First-principles data

With r²SCAN, we obtain for SrAu<sub>2</sub>Al<sub>2</sub> in I4/mmm a field gradient Vzz (Sr) of -1.64 ×10²¹ V/m², a field gradient's asymmetry (Sr) of 0.00, a quadrupole coupling size (Sr) of 12.1 MHz, a highest NQR line (Sr) of 2.01 MHz, a field gradient Vzz (Al) of 0.27 ×10²¹ V/m² and a field gradient's asymmetry (Al) of 0.00.